| compound | symmetry | case | theory | remark | result |
|---|---|---|---|---|---|
| Cd3ZnO4 | Pmn21 | O vacancy, site 4b at 0.23 0.68 0.6, in the growth that favours it most | r²SCAN with HSE06 band edges | further charges may be stable | defect formation energy with E_F halfway between the VBM and CBM -0.88 eV |
| NiCu2Rb2Cl6 | P-1, triclinic | - | r²SCAN+U+rVV10 | - | n-type DOS effective mass 17 m₀; conduction-band effective DOS at 300 K 1.8e+21 per cm³; gap to the next-higher conduction band in the same spin channel 0.03 eV; hole eff. mass 6.6 m₀; valence band DOS mass 7.6 m₀; effective DOS N_v (T = 300 K) 5.3e+20 per cm³ |
| AuBa4Se3 | Pmmm, orthorhombic | - | r²SCAN+rVV10 | - | gold electric field gradient (V_zz) -13.4 ×10²¹ V/m²; EFG asymmetry (Au) 0.52; absolute value of eQV_zz/h at the gold nucleus 177 MHz; highest-frequency Au NQR line 92.4 MHz |
| hexagonal Li3P | P63/mmc | interstitial P, in the growth that favours it most | r²SCAN with HSE06 band edges | further charges may be stable | charge-state +2 formation energy (E_F at the VB maximum) 1.06 eV |
| Ga3AuY2 | Fmmm, orthorhombic | 197Au Mössbauer resonance | r²SCAN | - | QS(Au) 3.76 mm/s; gold electric field gradient (V_zz) 35.4 ×10²¹ V/m²; EFG asymmetry (Au) 0.04 |
| PdFeTi2 | P4/mmm, tetragonal | - | r²SCAN | - | max. magnon speed 36 km s⁻¹ |
| Zn2PtBa | Cmcm, orthorhombic | - | r²SCAN | - | platinum electric field gradient (V_zz) 24.1 ×10²¹ V/m²; EFG asymmetry (Pt) 0.48 |
| double perovskite OsCa3O6 | - | - | r²SCAN shifted to the HSE06 gap | - | direct contribution to the absorption coefficient at 589 nm 11 per μm |
| BeCu2SiSe4 | I-42m, tetragonal | - | r²SCAN | signs depend on the cell's orientation | ionic contribution to the Pockels coefficient r41 0.24 pm/V; ionic contribution to the Pockels coefficient r63 0.08 pm/V |
| Ga2Ir4FeMg | P4/mmm, tetragonal | - | r²SCAN | - | iridium electric field gradient (V_zz) -1.05 ×10²¹ V/m²; EFG asymmetry (Ir) 0.65; absolute value of eQV_zz/h at the iridium nucleus 20.7 MHz; highest-frequency Ir NQR line 11.0 MHz |
| Fe12Ge3As2 | R32, rhombohedral | - | r²SCAN+SOC | - | orbital magnetic moment of germanium with spins along c -0.002 μ_B; μ_orb of Ge (spins ∥ a) -0.001 μ_B |
| AgTi2ZrN | P4/mmm, tetragonal | - | r²SCAN | - | Néel point 121 K; mean-field ordering temperature 143 K; θ_CW 46 K; max. magnon speed 36 km s⁻¹ |
| Ba4Te3 | R-3m | - | r²SCAN+rVV10 | - | magnetic moment per atom 0.00 μB per atom |
| Ni14CrSb | P4/mmm, tetragonal | - | r²SCAN+SOC | - | magnetocrystalline anisotropy K 0.18 MJ/m³; magnetocrystalline energy 0.015 meV per magnetic atom; anisotropy field B_a 1.5 T; hardness parameter κ 1.57; upper limit of the energy product 18 kJ/m³ |
| CsTeF6 | R-3m | - | HSE06 | - | theoretical direct band gap 1.81 eV; theoretical energy gap including spin-orbit interaction 1.61 eV |
| Ir2LaB2 | Fddd, orthorhombic | - | r²SCAN | - | absolute value of eQV_zz/h at the iridium nucleus 462 MHz; highest-frequency Ir NQR line 243 MHz |
| IrCaSr2 | Pnma, orthorhombic | 193Ir Mössbauer resonance | r²SCAN | - | QS(Ir) 0.92 mm/s; iridium electric field gradient (V_zz) 5.83 ×10²¹ V/m²; EFG asymmetry (Ir) 0.34 |
| SnIr2La2 | C2/c, monoclinic | - | r²SCAN | - | iridium electric field gradient (V_zz) 29.2 ×10²¹ V/m²; EFG asymmetry (Ir) 0.71 |
| C14 Co3W2Si | - | - | r²SCAN | - | θ_CW 11 K |
| t-selenium | - | - | r²SCAN+rVV10 | - | single-axis rms displacement u_rms (Se, 298 K) 0.143 Å |
| RhAuF5 | C2/c, monoclinic | - | r²SCAN | - | gold electric field gradient (V_zz) -13.7 ×10²¹ V/m²; EFG asymmetry (Au) 0.54; absolute value of eQV_zz/h at the gold nucleus 182 MHz; highest-frequency Au NQR line 95.1 MHz |
| In2GeS4 | Pnma, orthorhombic | - | HSE06+SOC | - | conductivity-to-relaxation-time ratio (undoped, a direction, 600 K) 1.1e-05 ×10¹⁸ per Ω m s; undoped conductivity σ along lattice vector b divided by scattering time τ at 600 K 2.1e-05 ×10¹⁸ per Ω m s; intrinsic σ/τ along c at 600 K 7.7e-06 ×10¹⁸ per Ω m s |
| 1L bismuth oxychloride in contact with titanium ditelluride | - | - | r²SCAN+rVV10 with HSE06 band edges | this method failed a lab check: a barrier's change between two contacts, against spectra | n-type barrier height 0.228 eV |
| Zr2HfCa3N6 | C2/m, monoclinic | Nb incorporated on the Zr sublattice, in the growth limit that most favours this defect | r²SCAN with HSE06 band edges | further charges may be stable | charge-state +1 formation energy (E_F at the VB maximum) -1.43 eV; charge-state 0 formation energy (E_F at the VB maximum) -0.01 eV |